DFT results

| Formula | Case | Method | Remark | Result |
|---|---|---|---|---|
| Al3O3N in non-crystalline form | reaction Al-O + H2 → Al-H + H-O of one molecule with one Al-O bond, at one 1.78 Å bond picked for a low product, with the attacked Al bonded to 4 O and 1 N, and the leaving O to 3 Al at angles of 131° and 134° to the bond | PBE0-D3(BJ) on r2SCAN+rVV10 geometries | a learned potential made the glass | calculated electronic gap of the cell at k = 0 before the gas molecule enters 5.47 eV; calculated Γ–Γ gap of the periodic cell at the reactant-complex geometry 5.63 eV |
| HCOOH* on Pt(111) | - | detailed balance with unit sticking on rev-vdW-DF2 | this method missed its lab check on binding energies | log10 k_des(200 °C) in s⁻¹ 10.2; log10 k_des(300 °C) in s⁻¹ 11.2; log10 k_des(400 °C) in s⁻¹ 11.9 |
| α-cristobalite SiO2(101) with a single-silanol density of 4.9 nm⁻² | reaction O-GaMe2* + glycol → O-GaMe(OCH2CH2OH)* + CH4 (co-reactant's ligand exchange; following O-H* + GaMe3 → O-GaMe2* + CH4; the grafted Ga is bonded to one O and one OH of the surface), slab area 1.63 nm² per cell | rev-vdW-DF2//r2SCAN+rVV10 | r2SCAN+rVV10 missed its lab check on barriers | reaction barrier with respect to the adsorbed initial state 1.27 eV; barrier height measured from the separated reactants 0.08 eV; reverse barrier height measured from the adsorbed product state 1.05 eV |
| gas-phase protolysis Co(EtCp)2 + N2H4 → Co(NH2NH)(EtCp) + EtCpH | EtCpH: 1-ethylcyclopentadiene | PW6B95-D3(BJ)//ωB97X-D3(BJ) | the same calculation in ωB97M-V missed its lab check on activation energies | ΔH‡ (298 K, doublet path, vs. separated reactants) 126.7 kJ mol⁻¹ |